Q: What does r²SCAN on HSE06 geometries give for a zirconium–oxygen defect pair (ZrAl–ON) in wurtzite aluminum nitride (charge 0, spin 1, about Cs symmetry, nucleus: Al with 3 N at 1.88 to 1.93 Å and 1 O at 1.97 Å, 2.76 Å from the atom with the most spin) (remark: the ground state is unsure)?
A: The ²⁷Al quadrupolar coupling constant is 12.0 MHz and the integrated spin magnetization in the atom's Voronoi volume is 0.195 electrons.

Q: What does r²SCAN on HSE06 geometries give for a gallium–chlorine defect pair (GaAl–ClO) in alpha-aluminum oxide (charge 0, spin 1/2, about C1 symmetry, nucleus: Al with 5 O at 1.78 to 2.00 Å and 1 Cl at 2.13 Å, 4.18 Å from the atom with the most spin) (remark: this charge is never the stable one)?
A: The ²⁷Al quadrupolar coupling constant is -4.55 MHz and the integrated spin magnetization in the atom's Voronoi volume is 0.005 electrons.

Q: What does PBEsol on HSE06 geometries give for Al on Si's site next to a vacancy of C in 3C-SiC (space group F-43m) (3C polytype, charge 0, spin 1/2, about Cs symmetry, nucleus: Al with 3 C at 1.96 to 1.97 Å, part of the defect, 3.1 Å from the atom with the most spin) (remark: another electronic state than HSE06's)?
A: The ²⁷Al quadrupolar coupling constant is 22.4 MHz and the integrated spin magnetization in the atom's Voronoi volume is 0.001 electrons.

Task: estimate the r²SCAN on HSE06 geometries result for a vacancy–aluminum defect pair (VO–AlTi) in tetragonal STO (charge +2, spin 1/2, on the O site with 4 Sr and 2 Ti at a mean 2.49 Å, about C1 symmetry, nucleus: Al with 5 O at 1.78 to 1.85 Å, part of the defect, 1.84 Å from the atom with the most spin) (remark: some of the distortion may be the host's own).
Answer: ²⁷Al quadrupolar coupling constant 5.18 MHz and integrated spin magnetization in the atom's Voronoi volume -0.013 electrons

Task: estimate the r²SCAN on HSE06 geometries result for Al on Mg's site next to interstitial H in MgO (space group Fm-3m) (charge +1, spin 1/2, about Cs symmetry, nucleus: Al with 6 O at 1.89 to 1.99 Å, part of the defect, 3.5 Å from the atom with the most spin) (remark: this charge is never the stable one).
Answer: ²⁷Al quadrupolar coupling constant -3.93 MHz and integrated spin magnetization in the atom's Voronoi volume 0.004 electrons

Task: estimate the PBEsol on HSE06 geometries result for a nitrogen–aluminum defect pair (NO–AlGe) in rutile germania (space group P4₂/mnm, no. 136) (charge +1, spin 1/2, about C1 symmetry, nucleus: Al with 5 O at 1.76 to 1.97 Å and 1 N at 1.89 Å, part of the defect, 1.89 Å from the atom with the most spin) (remark: this charge is never the stable one).
Answer: ²⁷Al quadrupolar coupling constant 6.50 MHz and integrated spin magnetization in the atom's Voronoi volume 0.001 electrons

Q: What does r²SCAN on HSE06 geometries give for a copper–aluminum defect pair (Cuᵢ–Al_Hf) in monoclinic hafnia (space group P2₁/c, no. 14) (charge -1, spin 1/2, about C1 symmetry, nucleus: Al with 5 O at 1.84 to 2.00 Å and 1 Cu at 2.53 Å, part of the defect, 2.53 Å from the atom with the most spin) (remark: this charge is never the stable one)?
A: The ²⁷Al quadrupolar coupling constant is 6.36 MHz and the integrated spin magnetization in the atom's Voronoi volume is 0.000 electrons.